First-principles data

Formula & Space group & Case & Theory & Theoretical band gap [eV] \\
\hline
CsScS2 & P63/mmc & (11-20) surface, 5.7 Å film & r²SCAN & 1.8 \\
InAlSe2 & Cc, #9 & (010)-oriented surface, 8.7 Å thick layer & HSE06 & 2.6 \\
Ti6Co2NiPd3 & Cmmm, #65 & - & r2SCAN+rVV10 & 0.0 \\
Ag4CuIn & P4/mmm, #123 & (110)-oriented surface, 8.4 Å thick layer & r²SCAN & 0.0 \\
Pd3S & Cmcm & (100) surface, 11.0 Å film & HSE06 & 0.0 \\
ZnCdSnGeAs4 & P1, #1 & - & HSE06 & 0.6 \\
AgAu3Hg4S4 & P-1, #2 & - & GW (G0W0@r2SCAN) & 1.3 \\
Hf2V3Fe & P6_3/mmc, #194 & (10-10)-oriented surface, 8.9 Å thick layer & PBEsol & 0.0 \\
Sc3Ru3Ge2Si & P-62m & (10-10) surface, 12.0 Å film & HSE06 & 0.0 \\
Hf2ZrTiS8 & Pm, #6 & - & HSE06+D3 & 1.4 \\
La2YGa3N6 & C2, #5 & - & HSE06 & 3.8 \\
WTa6 & C2/m & - & PBEsol & 0.0 \\